TiRu2O6 (P2_1/c, no. 14) | r2SCAN, by a search for non-collinear orders | net magnetisation with non-collinear spins allowed 0.00 μB per formula unit